DFT results

tungsten mononitride (space group Pm-3m), interstitial S (S_{i}) diffusion, at rest S takes a site of N and pushes that atom out, under 1 bar each of H2S and H2, as if the solution stayed dilute and no compound formed | RPBE + harmonic transition-state theory on rescaled r2SCAN geometries and vibrations (remark: not checked against measurements; the lowest interstitial has a host atom off its site, which may take a high barrier to reach; in the undisturbed crystal it would dissolve less, bind to vacancies more strongly and perhaps move faster; one saddle of the network is mostly a move of host atoms, with an assumed prefactor; a lower path may have been missed) | log10 P (permeability in atoms/m/s, T = 100 °C): -82.6 | log10 P (permeability in atoms/m/s, T = 400 °C): -37.0 | log10 P (permeability in atoms/m/s, T = 800 °C): -15.8